DFT results

According to r²SCAN, monoclinic CuPt₅Y₄ [C2/m, no. 12] has an average Bader volume per Y atom of 14.6 Å^3, an average Bader volume per Pt atom of 25.8 Å^3 and an average Bader volume per Cu atom of 14.1 Å^3. At the r²SCAN+rVV10 level, monoclinic I₃RhSr₄ [P2/c, no. 13] shows an average Bader volume per Sr atom of 22.7 Å^3, an average Bader volume per Rh atom of 48.6 Å^3 and an average Bader volume per I atom of 53.8 Å^3. At the r²SCAN+rVV10 level, trigonal Cs₂GdTe₄Y [P-3m1, no. 164] shows an average Bader volume per Cs atom of 39.6 Å^3, an average Bader volume per Gd atom of 19.1 Å^3, an average Bader volume per Y atom of 16.8 Å^3 and an average Bader volume per Te atom of 49.2 Å^3. At the r²SCAN level, tetragonal In₂KPb₂Rb [P4mm, no. 99] shows an average Bader volume per Rb atom of 32.7 Å^3, an average Bader volume per K atom of 25.8 Å^3, an average Bader volume per In atom of 30.1 Å^3 and an average Bader volume per Pb atom of 49.9 Å^3. According to r²SCAN, hexagonal C₂GaHf₄Sn [P-6m2, no. 187] has an average Bader volume per Hf atom of 13.7 Å^3, an average Bader volume per Ga atom of 23.9 Å^3, an average Bader volume per Sn atom of 27.2 Å^3 and an average Bader volume per C atom of 14.1 Å^3. According to r²SCAN, CsSb2F11 [P21/c] has an average Bader volume per Cs atom of 36.4 Å^3, an average Bader volume per Sb atom of 8.4 Å^3 and an average Bader volume per F atom of 16.5 Å^3. At the r²SCAN level, Ba2LaNb5O15 [P4/mbm] shows an average Bader volume per Ba atom of 23.6 Å^3, an average Bader volume per La atom of 17.4 Å^3, an average Bader volume per Nb atom of 9.3 Å^3 and an average Bader volume per O atom of 13.6 Å^3. At the r²SCAN+rVV10 level, cubic AsH₃₆Li₃N₁₂Se₄ [I-43m, no. 217] shows an average Bader volume per Li atom of 3.4 Å^3, an average Bader volume per As atom of 17.1 Å^3, an average Bader volume per N atom of 18.3 Å^3, an average Bader volume per H atom of 4.0 Å^3 and an average Bader volume per Se atom of 36.8 Å^3.